| Formula | Space group | Theory | Remark | Bulk-to-shear modulus ratio | P-wave velocity V$_{P}$ [km/s] | Speed of sound (transverse waves) [km/s] | Mean acoustic wave velocity [km/s] | Debye temp. [K] | κ$_{ph}$,min [W/m·K] |
|---|---|---|---|---|---|---|---|---|---|
| hexagonal ZrMn$_{2}$ | P6$_{3}$/mmc, hexagonal | r²SCAN | metallic, and in good metals electrons carry most of the heat | 1.07 | 5.34 | 3.44 | 3.78 | 441 | 1.0 |